Calculations on the model's only Ge atom bonded to three Ge and two O in the Ge in a stack of Al2O3-on-germanium system with (001) substrate orientation with PBEsol on HSE06 geometries (remark: atoms' shifts narrowly missed their lab check; one small model of the interface) yield an initial-state Ge 2p binding-energy shift (relative to the mean line inside the Ge) of 0.09 eV.